PBEsol run on Sr3CaS2O2 (Cmmm) finished: polycrystalline shear wave velocity = 3.318 km/s, Debye temperature Θ_D from the average sound velocity = 393.6 K
PBEsol run on Mg4Te2SSe (Pmm2) finished: polycrystalline shear wave velocity = 2.011 km/s, Debye temperature Θ_D from the average sound velocity = 220.5 K
PBEsol run on Ag2CdSiSe4 (Pmn2_1) finished: polycrystalline shear wave velocity = 1.648 km/s, Debye temperature Θ_D from the average sound velocity = 189.6 K
PBEsol run on Li3H2F (Immm) finished: polycrystalline shear wave velocity = 5.554 km/s, Debye temperature Θ_D from the average sound velocity = 905.5 K
HSE06 run on Zr4Si3Ge5 (Cm) finished: polycrystalline shear wave velocity = 3.796 km/s, Debye temperature Θ_D from the average sound velocity = 480.9 K
PET-OMat-S (machine-learned potential) run on Co5IrNi3 (P31m) finished: polycrystalline shear wave velocity = 3.022 km/s, Debye temperature Θ_D from the average sound velocity = 444.8 K
PET-OMAD-S (machine-learned potential) run on In4Sn2SeS (I-4) finished: polycrystalline shear wave velocity = 1.599 km/s, Debye temperature Θ_D from the average sound velocity = 169.4 K
PBEsol run on CrRu2 (I4/mmm) finished: polycrystalline shear wave velocity = 3.705 km/s, Debye temperature Θ_D from the average sound velocity = 526.7 K
PBEsol run on V2AgPd5 (I4/mmm) (remark: not the ground state) finished: polycrystalline shear wave velocity = 2.864 km/s, Debye temperature Θ_D from the average sound velocity = 391.2 K
PET-OMAD-S (machine-learned potential) run on Ta2NbV3 (R-3m) finished: polycrystalline shear wave velocity = 1.996 km/s, Debye temperature Θ_D from the average sound velocity = 269.7 K
PBEsol run on Al7As3Sb4 (R3m) finished: polycrystalline shear wave velocity = 2.822 km/s, Debye temperature Θ_D from the average sound velocity = 314.2 K
PBEsol run on HfRhPdAg (Pmmm) finished: polycrystalline shear wave velocity = 2.626 km/s, Debye temperature Θ_D from the average sound velocity = 348.6 K
PBEsol run on ScInN2 (Pmn21) finished: polycrystalline shear wave velocity = 2.952 km/s, Debye temperature Θ_D from the average sound velocity = 402.8 K
PBEsol run on Ca4PSbBr2 (P2/m) finished: polycrystalline shear wave velocity = 2.327 km/s, Debye temperature Θ_D from the average sound velocity = 252.2 K
PBEsol run on NaHSe (P21/m) finished: polycrystalline shear wave velocity = 1.527 km/s, Debye temperature Θ_D from the average sound velocity = 191.9 K
r2SCAN run on Rb2Au6Se3S (Cm) finished: polycrystalline shear wave velocity = 0.844 km/s, Debye temperature Θ_D from the average sound velocity = 91.44 K
SevenNet-0+D3(BJ) (machine-learned potential) run on BiSbV2O8 (P2) finished: polycrystalline shear wave velocity = 1.832 km/s, Debye temperature Θ_D from the average sound velocity = 242.3 K
PBEsol run on Zn3PBrI2 (Pm) finished: polycrystalline shear wave velocity = 1.741 km/s, Debye temperature Θ_D from the average sound velocity = 190.5 K
PBEsol run on Sn3SiO8 (Immm) finished: polycrystalline shear wave velocity = 3.764 km/s, Debye temperature Θ_D from the average sound velocity = 562.4 K
PBEsol run on Li2Al2SSe3 (C2) finished: polycrystalline shear wave velocity = 2.384 km/s, Debye temperature Θ_D from the average sound velocity = 283.3 K
PBEsol run on TaIrPtNi (Pmmm) finished: polycrystalline shear wave velocity = 2.814 km/s, Debye temperature Θ_D from the average sound velocity = 386.9 K
r2SCAN run on Ge2Sn3 (Imma) finished: polycrystalline shear wave velocity = 2.348 km/s, Debye temperature Θ_D from the average sound velocity = 249.5 K
r2SCAN run on VWN2 (P-62m) finished: polycrystalline shear wave velocity = 4.632 km/s, Debye temperature Θ_D from the average sound velocity = 723.5 K
PBEsol run on KRb3I4Br2Cl2 (P1) finished: polycrystalline shear wave velocity = 1.063 km/s, Debye temperature Θ_D from the average sound velocity = 102.7 K
PBEsol run on RbKH2I4 (I222) finished: polycrystalline shear wave velocity = 1.183 km/s, Debye temperature Θ_D from the average sound velocity = 119.7 K
PBEsol run on NaSe3 (Imm2) finished: polycrystalline shear wave velocity = 1.298 km/s, Debye temperature Θ_D from the average sound velocity = 148.7 K
PBEsol run on WNi3 (P63/mmc) finished: polycrystalline shear wave velocity = 2.863 km/s, Debye temperature Θ_D from the average sound velocity = 422.7 K
PET-OMAD-S (machine-learned potential) run on Co2Si3Ge (Pn-3m) finished: polycrystalline shear wave velocity = 3.449 km/s, Debye temperature Θ_D from the average sound velocity = 489.4 K
PBEsol run on Ni3CuAl2 (P3m1) finished: polycrystalline shear wave velocity = 2.886 km/s, Debye temperature Θ_D from the average sound velocity = 421.4 K
r2SCAN run on Sc5AlN6 (P2/m) finished: polycrystalline shear wave velocity = 6.181 km/s, Debye temperature Θ_D from the average sound velocity = 914.7 K
SevenNet-0 (machine-learned potential) run on ZnCdP4 (Pc) finished: polycrystalline shear wave velocity = 1.929 km/s, Debye temperature Θ_D from the average sound velocity = 230.9 K
HSE06 run on GdAgGa2Al (I-4m2) finished: polycrystalline shear wave velocity = 2.766 km/s, Debye temperature Θ_D from the average sound velocity = 339.5 K